At the r2SCAN level, the (112̄0) ordered In₀.₅Ga₀.₅Te surface in R3̄m (slab thickness = 8.5 Å) shows a work function of 4.68 eV.
According to PW91, a (001) slab of manganous oxide (~11 Å thick) (remark: not the ground state) has a work function of 2.81 eV.
At the r2SCAN level, Y₃Sc₃FeP₂ in Amm2 shows a density of states within about 0.4 eV of the Fermi level of 0.924 states/eV per atom.
At the r2SCAN level, the point defect Va(Cu)⁰ (site 2 of 3) in PtCu₅ in Cmmm (36 atoms per supercell) shows a density of states within about 0.4 eV of the Fermi level of 0.332 states/eV per atom.